Relaxed structures from a DFT study of these cases:
- C on O's site with added F near the interface of amorphous HfO2 on amorphous InGaZnO4
- C on O's site near the interface of amorphous HfO2 on amorphous InGaZnO4

They can include metastable forms and reference structures, such as a clean host or a free molecule. Learned potentials proposed many of the starting structures, and made any amorphous part.

A periodic cell (CGa20Hf40In20O159Zn20, charge +1, net moment 1 μB), relaxed in r2SCAN:
260
Lattice="11 0 0 0 11 0 0 0 26.3517" pbc="T T T"
O 7.92 1.049 0.04
O 6.062 8.398 0.08
In 1.725 9.318 0.243
O 5.209 0.093 0.434
O 4.387 5.688 0.413
Ga 0.82 4.361 0.694
O 10.279 5.551 0.749
O 3.436 8.257 0.664
In 9.564 2.126 0.936
Zn 5.237 2.031 1.015
O 0.219 7.912 1.155
O 7.619 9.786 1.517
Zn 6.963 7.51 1.593
O 7.148 5.435 1.731
In 4.856 9.594 1.8
In 1.864 1.053 1.881
O 0.721 2.85 1.948
O 1.792 5.419 1.94
In 9.685 9.537 1.906
O 0.75 10.268 1.856
Zn 7.285 0.606 2.077
Ga 8.993 5.51 2.149
O 3.635 2.184 2.158
In 3.656 6.573 2.173
O 6.647 2.425 2.336
O 8.749 7.445 2.334
O 9.286 0.806 2.642
O 9.204 3.664 2.615
Ga 0.69 6.825 2.583
O 3.22 10.512 2.737
Zn 2.889 3.803 2.816
O 5.327 7.776 2.762
Zn 6.196 4.185 2.986
O 2.06 7.819 3.257
O 4.464 4.863 3.418
O 5.818 10.903 3.376
O 10.417 5.934 3.615
Ga 1.719 9.666 3.573
Zn 4.222 1.015 3.702
In 0.048 3.836 3.773
Zn 8.179 2.461 3.896
O 10.345 9.238 3.953
O 1.242 0.63 4.074
O 1.932 4.027 4.504
In 10.218 0.332 4.59
In 9.09 7.57 4.566
In 5.786 7.327 4.735
O 7.461 6.049 4.783
Ga 6.806 10.44 4.825
O 7.316 8.732 4.927
O 6.743 3.29 4.989
O 8.175 0.689 5.206
O 10.134 2.616 5.162
O 3.845 6.673 5.152
O 2.448 9.599 5.334
O 3.751 1.899 5.388
In 3.644 4.588 5.509
Ga 7.164 4.739 6.042
Ga 3.043 8.035 6.047
In 2.092 0.631 6.075
Zn 5.492 2.129 6.101
O 5.902 0.1 6.303
O 0.088 10.637 6.445
O 9.827 7.497 6.542
O 4.782 8.485 6.738
Zn 0.301 8.735 6.834
Ga 10.607 3.1 6.897
O 5.52 5.054 6.893
Ga 7.822 0.933 7.069
O 1.788 7.531 7.25
O 0.06 4.82 7.354
O 8.392 4.782 7.391
O 1.018 1.947 7.5
O 3.067 4.414 7.545
Ga 4.846 10.161 7.506
O 9.273 2.088 7.744
O 6.587 2.173 7.722
Ga 9.691 6.082 7.682
Zn 5.592 6.984 7.657
O 8.554 10.492 7.941
O 3.133 10.821 7.899
Zn 1.69 5.743 7.954
In 10.479 0.343 8.334
Zn 2.362 2.818 8.545
Ga 4.734 4.459 8.645
O 7.244 7.215 8.623
O 0.615 9.513 8.901
In 7.918 3.377 8.981
O 5.852 10.311 9.009
O 4.201 2.691 9.177
O 4.539 6.333 9.176
In 7.624 9.143 9.18
Zn 5.667 1.282 9.43
O 10.196 6.749 9.419
Ga 2.338 9.992 9.366
O 6.285 4.445 9.838
O 2.067 5.83 9.908
O 3.648 8.88 9.993
O 9.587 3.973 10.071
Ga 10.853 8.372 10.176
O 10.252 0.805 10.309
O 7.304 1.902 10.407
O 1.625 3.042 10.431
Ga 3.244 7.126 10.428
In 6.351 6.469 10.467
Zn 10.776 2.562 10.734
O 9.224 9.157 10.651
O 2.141 0.261 10.803
Ga 9.69 5.604 10.838
O 4.914 0.564 11.15
O 6.498 8.641 11.067
Ga 4.965 9.764 11.11
Ga 1.611 4.706 11.241
O 1.312 8.049 11.253
In 3.702 2.337 11.411
In 8.555 0.646 11.48
O 8.176 6.287 11.61
O 4.497 6.619 11.813
Zn 6.248 2.92 11.893
C 1.691 0.202 12.009
O 0.057 5.316 12.063
In 8.307 8.397 12.438
O 0.866 10.371 12.444
O 2.145 1.143 12.807
O 2.551 4.424 12.791
O 4.247 9.305 12.791
Ga 4.226 5.128 12.866
O 7.524 1.989 13.075
Ga 1.037 8.436 13.071
In 9.689 2.801 13.167
O 5.935 4.43 13.224
O 8.178 10.475 13.174
Zn 5.352 7.935 13.508
O 10.223 8.378 13.462
Zn 7.561 5.643 13.579
O 1.756 6.805 13.711
O 7.105 7.492 13.829
O 9.286 4.709 13.939
Hf 0.461 5.289 14.164
Zn 9.873 10.032 14.331
O 0.596 3.301 14.355
Zn 3.727 9.985 14.449
Hf 7.336 0.906 14.747
O 4.276 5.781 14.674
O 1.888 8.962 14.826
Hf 1.856 1.755 14.858
O 0.326 0.068 15.236
O 5.877 2.297 15.355
Hf 2.919 7.162 15.374
O 4.592 8.409 15.448
O 8.832 2.447 15.486
Hf 5.392 4.254 15.46
O 3.111 0.298 15.645
O 7.145 5.145 15.652
O 5.862 10.79 15.7
O 8.713 10.842 15.738
O 3.318 2.917 15.76
O 10.32 6 15.764
O 1.797 5.478 15.952
Hf 9.015 4.46 16.096
Hf 10.029 1.166 16.599
Hf 4.642 1.297 16.645
O 0.925 1.959 16.591
Hf 1.093 9.674 16.729
O 7.502 7.789 16.931
Hf 5.957 9.071 16.97
O 10.677 8.205 17.128
O 2.248 7.852 17.195
O 10.85 4.18 17.411
O 5.309 4.383 17.433
Hf 0.542 6.343 17.415
Hf 1.913 3.43 17.611
O 10.397 10.597 17.832
O 8.286 4.677 17.924
O 5.073 7.527 17.99
O 5.991 1.561 18.099
Hf 6.715 6.091 18.147
O 3.491 2.207 18.244
Hf 8.927 8.671 18.191
O 2.161 10.393 18.206
O 9.354 1.931 18.33
O 7.467 10.057 18.349
O 4.841 10.136 18.384
O 2.044 5.236 18.614
Hf 3.451 8.583 19.024
O 1.098 2.409 19.128
O 10.548 6.066 19.231
Hf 5.27 3.272 19.253
Hf 9.955 3.742 19.266
O 8.089 7.153 19.285
Hf 6.277 0.265 19.745
Hf 9.784 0.416 19.713
Hf 2.562 0.898 19.737
O 5.81 5.336 19.749
O 1.58 7.865 19.718
O 9.922 9.125 19.93
O 6.841 2.548 20.273
O 4.564 1.312 20.383
O 8.628 4.681 20.428
Hf 1.354 5.87 20.424
O 0.586 0.197 20.603
O 4.196 7.643 20.64
O 2.994 9.983 20.573
O 8.105 0.1 20.752
O 9.743 2.199 20.786
O 4.108 3.855 20.791
O 0.319 4.217 20.877
Hf 9.227 6.539 20.938
Hf 0.725 9.16 21.101
O 5.987 9.915 21.412
O 2.318 1.983 21.493
Hf 4.655 5.756 21.592
O 0.097 7.069 21.732
Hf 7.614 3.597 21.824
Hf 0.432 2.356 21.896
O 7.993 7.798 21.886
O 2.531 5.979 22.008
O 6.496 5.233 22.268
Hf 4.169 9.24 22.257
Hf 4.161 2.365 22.359
Hf 7.91 9.759 22.361
O 10.097 9.593 22.53
O 2.069 8.72 22.59
O 4.058 0.235 22.838
O 8.896 5.481 22.798
O 6.194 2.477 22.914
O 5.074 7.395 23.064
O 4.145 4.319 23.207
O 8.772 2.855 23.325
O 0.574 0.859 23.437
Hf 1.526 6.995 23.49
O 0.456 3.449 23.561
Hf 7.231 6.725 23.564
O 8.512 0.093 23.967
O 7.22 8.785 24.065
O 3.292 2.143 24.319
Hf 9.675 4.431 24.421
Hf 10.387 10.447 24.38
O 3.966 9.267 24.492
O 6.132 0.331 24.555
Hf 7.318 2.019 24.611
O 0.073 6.046 24.561
O 2.933 6.356 24.712
Hf 4.137 0.245 24.873
O 5.893 5.857 24.882
O 0.615 8.634 24.883
Hf 1.202 2.055 25.003
Hf 3.967 4.335 25.175
O 8.511 6.398 25.167
Hf 4.58 7.424 25.314
O 8.172 3.674 25.619
O 5.545 3.079 25.744
Hf 7.267 10.033 25.772
O 10.818 0.766 25.925
O 10.708 3.284 25.913
Hf 10.156 7.3 25.861
O 9.293 9.25 25.887
O 2.217 3.713 26
O 2.385 0.38 26.09
Zn 6.726 4.798 26.312

A periodic cell (CGa20Hf40In20O159Zn20), relaxed in r2SCAN:
260
Lattice="11 0 0 0 11 0 0 0 26.3517" pbc="T T T"
O 7.908 1.027 0.047
O 6.088 8.38 0.082
In 1.761 9.305 0.228
O 5.216 0.059 0.439
O 4.367 5.708 0.454
Ga 0.871 4.341 0.719
O 3.47 8.266 0.685
O 10.356 5.562 0.819
In 9.547 2.154 0.921
Zn 5.292 1.994 1.017
O 0.261 7.932 1.102
O 7.639 9.762 1.525
Zn 7.02 7.501 1.587
O 7.202 5.418 1.704
In 4.879 9.565 1.828
O 0.784 10.276 1.823
In 1.907 1.034 1.912
In 9.723 9.57 1.851
O 0.787 2.845 1.976
O 1.855 5.386 1.953
Zn 7.332 0.586 2.086
O 3.696 2.128 2.162
Ga 9.022 5.494 2.208
O 6.707 2.406 2.338
In 3.672 6.589 2.265
O 8.837 7.448 2.254
Ga 0.69 6.78 2.485
O 9.338 0.778 2.587
O 9.248 3.638 2.637
Zn 2.952 3.758 2.8
O 5.408 7.742 2.763
O 3.239 10.449 2.812
Zn 6.262 4.171 2.943
O 2.02 7.828 3.136
O 5.866 10.864 3.349
O 4.537 4.812 3.392
O 10.479 5.914 3.601
Ga 1.653 9.622 3.555
Zn 4.264 0.949 3.719
In 0.12 3.832 3.8
Zn 8.203 2.452 3.925
O 10.395 9.26 3.893
O 1.271 0.625 4.056
O 2.024 3.978 4.496
O 7.696 5.961 4.523
In 9.168 7.582 4.5
In 10.241 0.351 4.564
In 5.854 7.167 4.731
O 3.735 6.761 4.835
Ga 6.876 10.367 4.776
O 7.349 8.647 4.904
O 6.765 3.253 5.035
O 8.204 0.67 5.143
O 10.164 2.594 5.144
O 3.786 1.779 5.383
In 3.705 4.729 5.442
O 2.169 9.443 5.383
Ga 7.301 4.782 5.908
Ga 3.054 7.963 6.009
In 2.087 0.605 6.061
Zn 5.482 2.118 6.139
O 5.986 0.094 6.216
O 5.653 5.556 6.29
O 9.973 7.479 6.433
O 0.055 10.695 6.408
O 4.812 8.456 6.563
Zn 0.468 8.754 6.692
Ga 10.617 3.011 6.911
Ga 7.805 0.892 7.038
O 0.158 4.732 7.186
O 8.446 4.754 7.318
O 1.874 7.364 7.253
O 3.275 4.352 7.44
Ga 4.943 10.11 7.386
O 1.037 1.903 7.518
Ga 9.809 6.002 7.49
Zn 5.642 7.013 7.625
O 9.242 2.053 7.732
O 3.236 10.733 7.69
O 6.567 2.11 7.779
O 8.577 10.422 7.811
Zn 1.766 5.555 7.969
In 10.441 0.285 8.346
O 7.266 7.24 8.567
O 0.734 9.518 8.729
Zn 2.291 2.419 8.848
Ga 4.499 4.466 8.863
O 5.943 10.305 8.86
O 4.468 6.403 9.028
In 7.893 3.333 9.058
O 10.366 6.54 9.209
In 7.672 9.156 9.16
Ga 2.459 10.124 9.294
O 4.121 2.697 9.39
Zn 5.709 1.219 9.48
O 6.228 4.551 9.528
Ga 10.947 8.225 9.805
O 2.239 5.553 9.944
O 3.643 8.896 10.018
O 2.127 0.66 10.183
O 9.472 3.873 10.234
O 9.957 0.678 10.303
Ga 3.188 7.104 10.319
In 6.327 6.483 10.379
O 9.35 8.818 10.42
O 7.126 2.044 10.644
O 1.484 3.04 10.616
Ga 9.655 5.584 10.68
O 4.909 0.361 11.048
Zn 0.464 1.491 10.983
O 1.349 7.938 10.959
O 6.542 8.604 11.006
Ga 4.969 9.589 11.229
In 3.553 1.949 11.434
Ga 1.559 4.661 11.399
O 8.134 6.24 11.494
O 4.472 6.535 11.637
In 8.519 0.974 11.823
O 10.982 5.426 12.02
Zn 5.952 2.645 12.241
In 8.424 8.273 12.266
O 0.745 10.246 12.561
Ga 0.993 8.366 12.708
In 9.778 3.271 12.869
O 2.695 4.264 12.863
Ga 4.213 5.301 12.94
O 8.597 10.227 12.915
C 1.618 0.057 13.023
O 1.263 1.317 12.968
O 4.385 9.298 12.971
O 5.811 4.356 13.32
O 7.022 1.487 13.37
O 10.339 7.917 13.469
Zn 7.316 5.668 13.61
O 1.889 7.023 13.56
O 7.249 7.549 13.81
O 9.087 4.948 13.975
Zn 5.615 8.318 13.964
Zn 3.274 10.495 13.979
O 0.439 3.894 14.157
Hf 0.099 5.939 14.192
Zn 9.739 9.949 14.374
Hf 2.076 2.711 14.514
O 4.287 5.971 14.676
O 2.124 9.193 15.062
O 3.267 1.07 15.17
Hf 7.126 1.235 15.254
Hf 2.964 7.405 15.368
O 0.132 10.775 15.377
O 8.744 2.579 15.641
O 5.544 2.402 15.74
Hf 5.163 4.338 15.655
O 4.754 8.374 15.708
O 6.995 5.227 15.805
O 1.53 5.963 15.774
O 8.61 10.97 15.805
O 3.104 3.725 15.876
O 5.803 10.797 15.946
O 10.063 6.195 15.961
O 0.9 2.213 16.121
Hf 8.873 4.569 16.11
Hf 10.095 1.2 16.512
Hf 1.142 9.748 16.779
Hf 4.343 0.877 16.928
O 7.567 7.782 17.011
Hf 6.043 9.071 17.098
O 2.357 7.933 17.322
O 10.722 8.302 17.256
O 10.831 4.27 17.426
Hf 0.523 6.439 17.46
Hf 1.782 3.433 17.575
O 5.255 4.561 17.611
O 2.491 10.875 17.802
O 10.584 10.76 17.913
O 8.265 4.646 18.019
O 5.897 1.54 18.153
Hf 6.715 6.082 18.231
O 5.185 7.555 18.209
O 9.316 1.941 18.297
O 3.454 2.345 18.262
Hf 8.95 8.65 18.283
O 7.545 10.092 18.46
O 4.853 10.15 18.455
O 2.015 5.252 18.564
O 0.985 2.279 18.999
Hf 3.523 8.513 19.087
Hf 5.219 3.274 19.243
Hf 9.879 3.746 19.225
O 10.534 6.107 19.302
O 8.111 7.163 19.371
Hf 9.784 0.47 19.691
Hf 2.513 0.959 19.746
O 1.598 7.858 19.74
Hf 6.301 0.329 19.811
O 5.871 5.324 19.889
O 9.959 9.171 19.975
O 6.81 2.506 20.285
O 4.507 1.319 20.412
Hf 1.355 5.845 20.419
O 8.645 4.681 20.508
O 2.889 9.995 20.463
O 0.582 0.233 20.641
O 4.199 7.637 20.736
O 8.123 0.13 20.815
O 9.709 2.227 20.784
O 4.106 3.859 20.825
O 0.348 4.172 20.826
Hf 9.248 6.535 20.999
Hf 0.747 9.181 21.109
O 5.981 9.929 21.45
O 2.276 2.066 21.477
Hf 4.679 5.723 21.652
Hf 7.577 3.571 21.815
O 0.128 7.064 21.766
Hf 0.383 2.355 21.911
O 7.989 7.798 21.924
O 2.533 5.963 22.017
Hf 4.183 9.215 22.303
Hf 4.136 2.357 22.37
O 6.514 5.203 22.372
Hf 7.93 9.763 22.37
O 2.105 8.723 22.591
O 10.112 9.583 22.564
O 4.01 0.214 22.84
O 6.172 2.438 22.924
O 8.93 5.534 22.867
O 5.11 7.406 23.118
O 4.154 4.308 23.244
O 8.756 2.87 23.313
O 0.589 0.86 23.453
Hf 1.532 6.995 23.489
O 0.438 3.451 23.574
Hf 7.248 6.729 23.611
O 8.524 0.116 23.975
O 7.267 8.789 24.095
O 3.294 2.124 24.325
Hf 9.699 4.416 24.423
Hf 10.398 10.447 24.392
O 3.968 9.258 24.513
O 6.131 0.309 24.552
Hf 7.328 1.986 24.603
O 0.081 6.046 24.583
O 2.941 6.353 24.718
Hf 4.138 0.239 24.879
O 5.89 5.838 24.924
O 0.627 8.639 24.874
Hf 1.218 2.048 25.021
Hf 4.006 4.344 25.217
O 8.497 6.356 25.25
Hf 4.579 7.407 25.365
O 8.235 3.603 25.657
O 5.577 3.066 25.758
Hf 7.265 10.021 25.788
O 10.816 0.783 25.931
O 10.749 3.299 25.939
Hf 10.159 7.288 25.878
O 9.311 9.257 25.898
O 2.259 3.692 26.014
O 2.396 0.38 26.099
Zn 6.817 4.792 26.286

A periodic cell (CGa20Hf40In20O159Zn20), relaxed in r2SCAN:
260
Lattice="11 0 0 0 11 0 0 0 26.3517" pbc="T T T"
O 7.903 1.015 0.042
O 6.086 8.366 0.097
In 1.766 9.298 0.243
O 5.226 0.061 0.435
O 4.406 5.679 0.453
Ga 0.897 4.36 0.732
O 3.469 8.234 0.688
O 10.362 5.563 0.824
In 9.515 2.182 0.9
Zn 5.283 2.001 1.012
O 0.254 7.935 1.139
O 7.632 9.774 1.533
Zn 7.003 7.478 1.603
O 7.199 5.41 1.729
In 4.904 9.555 1.815
O 0.774 10.296 1.828
In 1.897 1.08 1.857
In 9.715 9.564 1.864
O 0.819 2.897 2.009
O 1.857 5.418 1.999
Zn 7.32 0.588 2.107
O 3.686 2.188 2.154
Ga 9.033 5.514 2.208
O 6.691 2.41 2.341
In 3.696 6.565 2.256
O 8.812 7.45 2.282
Ga 0.715 6.829 2.548
O 9.312 0.835 2.612
O 9.263 3.668 2.634
O 3.254 10.525 2.685
O 5.4 7.744 2.789
Zn 2.966 3.762 2.941
Zn 6.244 4.17 2.981
O 2.042 7.883 3.197
O 5.86 10.861 3.388
O 4.539 4.839 3.48
Ga 1.739 9.709 3.52
O 10.479 5.955 3.633
Zn 4.274 0.981 3.673
In 0.128 3.876 3.805
Zn 8.237 2.471 3.909
O 10.319 9.286 3.917
O 1.252 0.676 4.027
In 9.135 7.611 4.542
In 10.235 0.364 4.568
O 2.008 4.055 4.618
O 7.679 5.999 4.595
In 5.842 7.179 4.774
O 3.761 6.792 4.905
Ga 6.839 10.396 4.851
O 6.807 3.302 5.013
O 7.303 8.672 4.968
O 8.194 0.691 5.194
O 10.169 2.649 5.156
O 3.8 1.87 5.325
O 2.473 9.676 5.26
In 3.687 4.778 5.607
Ga 3.051 8.1 5.937
In 2.118 0.673 6.019
Ga 7.274 4.809 5.952
Zn 5.486 2.168 6.084
O 5.949 0.121 6.3
O 5.626 5.566 6.378
O 0.088 10.659 6.403
O 9.809 7.566 6.539
O 4.749 8.486 6.733
Zn 0.339 8.765 6.832
Ga 10.668 3.112 6.904
O 1.754 7.455 7.005
Ga 7.779 0.985 7.066
O 0.049 4.867 7.275
O 1.064 1.955 7.413
O 8.325 4.892 7.453
Ga 4.854 10.172 7.482
Ga 9.711 6.134 7.647
O 9.261 2.17 7.725
O 6.547 2.26 7.707
O 3.258 4.432 7.696
Zn 5.5 6.978 7.744
O 3.166 10.873 7.767
Zn 1.745 5.719 7.878
O 8.535 10.535 7.897
In 10.466 0.37 8.289
Zn 2.351 2.562 8.741
O 7.157 7.321 8.667
O 0.663 9.544 8.832
In 7.899 3.423 8.978
O 5.841 10.425 8.979
In 7.601 9.246 9.201
O 4.472 6.428 9.304
Ga 4.363 4.503 9.391
O 10.101 6.777 9.398
Ga 2.33 10.314 9.378
Zn 5.621 1.35 9.496
O 4.111 2.659 9.572
O 1.852 6.313 9.743
O 1.053 3.49 9.896
O 6.186 4.512 10.036
O 3.611 9.132 10.028
Ga 10.882 8.41 10.11
O 10.127 0.793 10.236
O 2.053 0.881 10.257
O 7.306 1.902 10.347
In 6.328 6.634 10.517
Ga 3.151 7.392 10.48
O 8.956 4.054 10.661
O 9.237 9.152 10.651
Zn 0.476 1.937 10.945
Ga 1.501 4.917 10.89
Ga 9.573 5.732 10.866
O 6.495 8.786 11.066
Ga 4.956 9.864 11.21
O 5.054 0.653 11.283
O 3.304 4.586 11.338
O 1.295 8.335 11.272
In 8.546 0.643 11.51
In 3.462 1.924 11.718
Zn 6.82 3.292 11.727
O 8.119 6.497 11.689
O 4.531 6.97 11.86
O 0.088 5.524 11.951
In 8.288 8.535 12.477
In 9.935 3.116 12.615
Ga 4.324 5.327 12.662
O 4.209 9.448 12.868
O 7.912 2.15 12.992
O 10.343 10.853 12.997
O 5.944 4.467 13.056
Ga 1.021 8.626 13.105
O 7.666 10.53 13.067
C 0.583 10.623 13.121
O 1.397 0.601 13.289
Zn 7.604 5.765 13.621
O 1.835 6.951 13.607
Zn 5.392 8.14 13.56
O 10.215 8.05 13.609
O 1.115 3.82 13.92
O 9.332 4.715 13.877
O 7.119 7.609 13.915
Hf 0.323 5.632 14.112
Hf 2.086 2.154 14.524
O 4.18 5.719 14.499
Zn 3.601 10.077 14.509
Hf 7.407 0.921 14.607
Zn 9.776 9.526 14.739
O 1.968 8.944 15.07
O 5.912 2.332 15.16
Hf 5.34 4.252 15.354
Hf 2.953 7.183 15.381
O 3.186 0.604 15.478
O 4.628 8.427 15.481
O 8.832 2.341 15.562
O 7.142 5.115 15.554
O 0.188 10.642 15.61
O 8.657 10.771 15.677
O 3.429 3.145 15.764
O 1.683 5.626 15.833
O 10.193 5.948 15.837
O 5.909 10.848 15.77
Hf 8.961 4.346 16.038
O 0.826 2.112 16.092
Hf 4.728 1.391 16.54
Hf 10.062 1.043 16.567
O 7.526 7.78 16.941
Hf 1.074 9.471 16.918
Hf 5.993 9.086 16.982
O 10.623 8.061 17.215
O 2.304 7.697 17.302
O 10.843 4.108 17.417
O 5.385 4.319 17.359
Hf 0.518 6.213 17.41
Hf 1.838 3.251 17.543
O 8.279 4.612 17.895
O 5.102 7.469 17.971
O 10.288 10.472 18.005
O 5.997 1.513 18.103
Hf 6.695 6.046 18.117
O 3.509 2.171 18.202
O 2.246 10.322 18.236
O 9.369 1.895 18.314
Hf 8.912 8.608 18.274
O 7.462 10.011 18.376
O 4.895 10.02 18.507
O 2.031 5.051 18.555
O 1.06 2.058 18.903
Hf 3.502 8.485 19.042
Hf 5.267 3.227 19.219
Hf 9.869 3.746 19.241
O 10.565 5.958 19.268
O 8.028 7.067 19.295
Hf 6.275 0.201 19.734
Hf 9.784 0.475 19.731
Hf 2.603 0.791 19.713
O 5.789 5.273 19.719
O 1.622 7.769 19.76
O 9.929 8.7 20.06
O 6.855 2.531 20.257
O 4.574 1.266 20.377
Hf 1.386 5.752 20.393
O 8.635 4.706 20.463
O 0.551 0.087 20.639
O 3.001 9.902 20.608
O 8.139 0.01 20.741
O 4.247 7.575 20.671
O 9.713 2.217 20.815
O 4.121 3.803 20.792
O 0.415 4.045 20.76
Hf 9.251 6.604 20.93
Hf 0.731 9.055 21.127
O 2.303 1.939 21.435
O 5.998 9.893 21.462
Hf 4.675 5.695 21.597
Hf 7.619 3.567 21.808
O 0.156 6.927 21.779
Hf 0.432 2.291 21.91
O 7.944 7.77 21.906
O 2.556 5.889 21.996
Hf 4.158 2.319 22.344
O 6.513 5.195 22.28
Hf 4.18 9.19 22.276
Hf 7.907 9.726 22.392
O 2.086 8.636 22.619
O 10.1 9.52 22.572
O 4.045 0.192 22.842
O 8.923 5.496 22.832
O 6.195 2.424 22.898
O 5.094 7.359 23.102
O 4.173 4.268 23.217
O 8.754 2.855 23.343
O 0.603 0.818 23.457
O 0.455 3.42 23.549
Hf 1.549 6.904 23.477
Hf 7.247 6.686 23.582
O 8.53 0.078 23.972
O 7.262 8.742 24.107
O 3.298 2.109 24.309
Hf 9.693 4.414 24.426
Hf 10.405 10.416 24.395
O 6.141 0.285 24.542
O 3.966 9.235 24.522
Hf 7.313 1.981 24.608
O 0.098 6.01 24.606
O 2.969 6.292 24.717
Hf 4.144 0.216 24.872
O 5.906 5.801 24.904
O 0.626 8.613 24.901
Hf 1.217 2.043 25.016
Hf 4.013 4.316 25.188
O 8.524 6.329 25.22
Hf 4.592 7.384 25.349
O 5.593 3.039 25.734
O 8.245 3.593 25.689
Hf 7.272 10.009 25.791
O 10.803 0.786 25.926
O 10.771 3.307 25.943
Hf 10.174 7.272 25.889
O 9.309 9.239 25.913
O 2.268 3.682 26.015
O 2.39 0.377 26.087
Zn 6.808 4.781 26.308
